Simulation summary

F-43m GaSb(111)A on I222 Ag2BaSnSe4(010) | r2SCAN+rVV10 with HSE06 band edges | valence band discontinuity ΔE<sub>v</sub> (positive if higher in GaSb) 0.02 eV | conduction band discontinuity ΔE<sub>c</sub> (positive if higher in GaSb) -0.24 eV
Ge(110) with a MgGeAs<sub>2</sub>(110) overlayer | r2SCAN+rVV10 with dielectric-dependent hybrid r2SCAN band edges (remark: not checked against measurements) | valence band discontinuity ΔE<sub>v</sub> (positive if higher in MgGeAs<sub>2</sub>) -0.94 eV | conduction band discontinuity ΔE<sub>c</sub> (positive if higher in MgGeAs<sub>2</sub>) 0.13 eV